α-quartz SiO$_{2}$(0001) with a geminal silanol density of 9.7 nm⁻², S atom (bonded to O of the surface; accepting an H bond from O) of adsorbed atomic S, coverage 0.70 per nm² by r2SCAN+rVV10 (remark: at best metastable, as a reacted form is lower) → adsorbate–substrate bond distance d(S–O) 1.81 Å, hydrogen-bond distance to the H of the donor O–H group 1.95 Å, height above the topmost non-hydrogen atom of the adsorbate-free surface 1.3 Å